Computed values

When a freestanding (101)-oriented Hf0.5Zr0.5O2 thin film 8 cation layers thick, cut from the ferroelectric orthorhombic Pca2_1 phase (polar axis c, Hf and Zr in alternate planes, at +3% biaxial strain, with 1 × (OH⁻ added on the positive face and H⁺ added on the negative face) per 39 Å² cell) is calculated with HSE06 on r²SCAN+rVV10 geometries (remark: not checked against measurements; sensitive to the arrangement of H), the vacuum level at the polarization's positive face minus that at its negative face is 1.88 eV and the change in ionisation energy from the bare film (from the bulk band edge, mean of both faces) is 0.28 eV.
We ran LDA on r²SCAN+rVV10 geometries on a freestanding (111)-oriented ZrO2 thin film 5 cation layers thick, cut from the ferroelectric orthorhombic Pca2_1 phase (polar axis c, in-plane lattice relaxed, with areas as cut, with 1 × (OH⁻ added on the positive face and H⁺ added on the negative face) per 46 Å² cell) (remark: not checked against measurements; sensitive to the arrangement of H) and found that its vacuum level at the polarization's positive face minus that at its negative face is -0.03 eV.
When an unsupported (0001) nanosheet of 10 cation layers taken from the wurtzite polymorph of ZnO (P6_3mc) (bare) is calculated with PBEsol on r²SCAN+rVV10 geometries (remark: not checked against measurements; the relaxation didn't fully converge; unsure, as the film's gap is nearly or fully closed in r2SCAN+rVV10), the vacuum level at the polarization's positive face minus that at its negative face is -3.54 eV.
When a freestanding (111)-oriented HfO2 thin film 5 cation layers thick, cut from the ferroelectric orthorhombic Pca2_1 phase (polar axis c, with 2 H2O taken up on each face and 1 × (H⁺ taken off on the positive face and H⁺ added on the negative face) per 45 Å² cell) is calculated with LDA on r²SCAN+rVV10 geometries (remark: not checked against measurements; sensitive to the arrangement of H), the vacuum level at the polarization's positive face minus that at its negative face is -0.33 eV.
When an unsupported (0001) nanosheet of 4 cation layers taken from the wurtzite polymorph of GaN (P6_3mc) (2×2 cell, with 3 × (F⁻ added on the positive face and H⁺ added on the negative face) per 35 Å² cell) is calculated with r²SCAN on r²SCAN+rVV10 geometries (remark: not checked against measurements; sensitive to the arrangement of H), the vacuum level at the polarization's positive face minus that at its negative face is 3.22 eV.